{"formula": "a C vacancy near the interface of SiO2 on 4H-SiC(1-100)", "case": "2.0 Å into the 4H-SiC from interface 1, at a site bonded to 4 Si", "xc": "hybrid DFT (HSE06)", "remark": "one site in one model; a metastable level; this method missed its lab check", "E_vert(0 → -1) − EV in 4H-SiC [eV]": 3.52, "relaxation energy after the vertical transition from charge 0 to -1 [eV]": 0.62, "E_vert(-1 → 0) − EV in 4H-SiC [eV]": 2.08, "relaxation energy after the vertical transition from charge -1 to 0 [eV]": 0.81, "1D configuration coordinate offset ΔQ, charge states 0/-1 [amu^½ Å]": 3.3}